{"formula": "Sc4Co3Zn", "sg": "P4/mmm", "case": "Al substituting for Zn, 1 in 4", "xc": "DFT (PBEsol)", "density of states within about 0.4 eV of the Fermi level [states/eV per atom]": 0.570, "spin polarisation near the Fermi level [%]": 7.87, "largest spin moment on one atom [μB]": 0.441}
{"formula": "LaZn3In", "sg": "C2/m", "case": "Mg substituting for Zn (4-fold site), 1 in 18", "xc": "DFT (PBEsol)", "density of states within about 0.4 eV of the Fermi level [states/eV per atom]": 0.480}
{"formula": "CoPd₂Ni₄", "sg": "#160", "xc": "DFT (r2SCAN)", "density of states within about 0.4 eV of the Fermi level [states/eV per atom]": 0.992, "spin polarisation near the Fermi level [%]": -69.93, "largest spin moment on one atom [μB]": 2.011}
{"formula": "Cr₃Ni₅", "sg": "#65", "xc": "DFT (r2SCAN)", "remark": "doubtful", "density of states within about 0.4 eV of the Fermi level [states/eV per atom]": 1.052, "spin polarisation near the Fermi level [%]": 20.08, "largest spin moment on one atom [μB]": 2.668}
{"formula": "FeCo₃PtNi₃", "sg": "#10", "case": "manganese replacing cobalt (next to 2 Co, 2 Fe, 6 Ni and 2 Pt), substituted fraction x = 1/12", "xc": "optPBE-vdW", "density of states within about 0.4 eV of the Fermi level [states/eV per atom]": 1.128, "spin polarisation near the Fermi level [%]": -44.61, "net spin moment of the cell [μB]": 40.5, "largest spin moment on one atom [μB]": 3.045}
{"formula": "Zr3CuAl3Si2", "sg": "P31m", "case": "Zn substituting for Al, 1 in 9", "xc": "DFT (r2SCAN)", "density of states within about 0.4 eV of the Fermi level [states/eV per atom]": 0.401}
{"formula": "Ca₂Zn₄GeSi₃", "sg": "#21", "xc": "vdW-DF2", "density of states within about 0.4 eV of the Fermi level [states/eV per atom]": 0.186}
{"formula": "BaAuIn₃", "sg": "#107", "xc": "DFT (r2SCAN)", "density of states within about 0.4 eV of the Fermi level [states/eV per atom]": 0.395}
{"formula": "SnGeSi₄", "sg": "#156", "case": "neutral germanium-site vacancy (next to 1 Ge and 3 Si), 36-atom supercell", "xc": "DFT (PBEsol)", "density of states within about 0.4 eV of the Fermi level [states/eV per atom]": 0.178}
{"formula": "Ta3B4", "sg": "Immm", "case": "Bi substituting for Ta (7-fold site), 1 in 15", "xc": "hybrid DFT (HSE06)", "density of states within about 0.4 eV of the Fermi level [states/eV per atom]": 0.232}
{"formula": "TaPtCu4", "sg": "F-43m", "xc": "r2SCAN-L", "remark": "doubtful: the average over energy may be far from the value at the Fermi level itself, and can even change the other way", "density of states within about 0.4 eV of the Fermi level [states/eV per atom]": 0.435}
{"formula": "Li₂HgHF₆", "sg": "#12", "case": "neutral lithium interstitial, 30-atom supercell", "xc": "hybrid DFT (HSE06)", "density of states within about 0.4 eV of the Fermi level [states/eV per atom]": 0.185}